Simulation summary

* amorphous SiO₂ with 4.1 OH per 100 Å² of surface, reaction MoF6 → MoF5* + F* at a full inhibitor layer of acetylacetone (enol) (bound by Hacac → C5H7O2* + H*; 0.7 per nm²), simulation cell cross-section 1.45 nm²: r²SCAN+rVV10 (remark: not checked against measurements; from a constrained structure, not a true saddle; one patch of a glass that a learned potential made; the slab has a lower form) saddle-point energy relative to the isolated reactants 0.00 eV, activation barrier relative to the adsorbed state 0.74 eV
* bare Ru(0001), reaction Ru(dmbd)(CO)3 → Ru(dmbd)(CO)2* + CO* (Ru(dmbd)(CO)3 = tricarbonyl(2,3-dimethylbutadiene)ruthenium) at a full inhibitor layer of bis(dimethylamino)dimethylsilane (bound by SiMe2(NMe2)2 → SiC6H17N2* + ½ H2; 1.9 per nm²), less one molecule per cell,, 1.57 nm² cell: optB88-vdW//r²SCAN+rVV10 (remark: not checked against measurements) saddle-point energy relative to the isolated reactants -2.89 eV, activation barrier relative to the adsorbed state 0.18 eV, adsorbed-product state energy with respect to the isolated reactants -3.17 eV
* amorphous Si₃N₄ with 4.3×10¹⁴ cm⁻² NH₂ and 4.3×10¹⁴ cm⁻² NH, reaction N-H* + Ru(tmm)(CO)3 → N-Ru(CO)3(tmm·H)* (Ru(tmm)(CO)3 = tricarbonyl(trimethylenemethane)ruthenium) at a full inhibitor layer of HCOOH (bound by HCOOH + NH2* → CHO2* + NH3; 4.3 per nm²), less one molecule per cell,, simulation cell cross-section 1.16 nm²: r²SCAN+rVV10 (remark: not checked against measurements; from a constrained structure, not a true saddle; its edge-sharing tetrahedra may be unusually reactive; one patch of a glass that a learned potential made; the slab has a lower form; the true top may be higher) saddle-point energy relative to the isolated reactants 0.76 eV, activation barrier relative to the adsorbed state 1.42 eV, ΔE‡ shift of the TS level by the inhibitor (inhibited − uninhibited, best site on each) 0.38 eV